Within r²SCAN+rVV10 shifted to the HSE06 gap, LiTlZrBr6 (space group P-31c) is found to have a refractive index at 589 nm (E ⊥ c) of 2.12 and a RI at 589 nm (along c) of 2.17.
Mn4MoTi (space group F-43m) was studied in r2SCAN, where its volume scaling exponent of the magnetic moment equals 1.75 and its bulk modulus equals 101 GPa.
Within r2SCAN, AgAsLaO (space group P4/nmm) is found to have a ΔE_f of -1.83 eV/atom.
CrFe2Zn (space group Cmmm) was studied in r2SCAN, where its principal component of the electric field gradient at the chromium site equals 0.34 ×10²¹ V/m², its asymmetry parameter of the electric field gradient at Cr equals 0.61, its size of the Cr NMR quadrupolar coupling C_Q equals 1.24 MHz, its highest-frequency Cr NQR line equals 0.656 MHz, its principal component of the electric field gradient at the iron site equals 3.88 ×10²¹ V/m² and its asymmetry parameter of the electric field gradient at Fe equals 0.12.
Within HSE06, PbH2 (space group P4/nmm) is found to have a calculated E_g^SOC of 0.00 eV.
P2Pd4Y (space group Pnma) was studied in r2SCAN, where its N_4d(E_F) of Y in states/(eV·Y atom) equals 0.36, its N_4d(E_F) of Pd in states/(eV·Pd atom) equals 0.23 and its N_3p(E_F) of P in states/(eV·P atom) equals 0.32.
Within r²SCAN+rVV10 shifted to the HSE06 gap, HgLiNaTe2 (space group C2/m) is found to have a refractive index n at 589 nm for polarisation normal to (100) of 3.00, a RI at 589 nm (along c) of 3.45 and a refractive index along the b axis at 589 nm of 3.54.
CuF6KRh (space group Imma) was studied in r2SCAN, where its m_h* along c equals 3.9 m_e, its hole effective mass along b equals 5.8 m_e and its hole mass along the a-axis equals 8.0 m_e.
Dy3CoGaS7 (space group P63) was studied in r2SCAN, where its nearest-neighbour Ga–S distance equals 2.24 Å, its nearest-neighbour Co–S distance equals 2.44 Å and its nearest-neighbour Dy–S distance equals 2.74 Å.
Within r2SCAN, MnIr3 (space group I4/mmm) is found to have an unscreened free-carrier plasma energy ħω_p of 5.24 eV, a smallest eigenvalue of the unscreened plasma frequency tensor of 3.61 eV, a Q_LSP (−ε′/ε″) at 633 nm of 0.07, a solar absorptance α_s (opaque) of 30 %, a visible transmittance T_vis at a film thickness of 10 nm of 10 % and a bandwidth of hyperbolic dispersion of 0.00 eV.
Within r²SCAN+rVV10, Cs2S3Th (space group C2/m) is found to have an energy spacing of the two uppermost valence bands of 0.16 eV.
Ni4ScSi (space group Cmmm) was studied in r2SCAN, where its elastic modulus c44 equals 65.6 GPa, its elastic modulus c55 equals 95.5 GPa and its elastic modulus c66 equals 80.3 GPa.